Simulation summary

We ran RPBE//rev-vdW-DF2 on Mo(CO)₂ on O-precovered Mo(110) (11.4 O/nm²) (lateral cell area: 1.75 nm²) (remark: the same calculation in rev-vdW-DF2 missed its lab check on clean surfaces; the layer has a lower arrangement that the search missed; the clean surface's cell may differ in width) and found that its change in adsorption energy from the clean surface (positive if weaker) is 2.03 eV.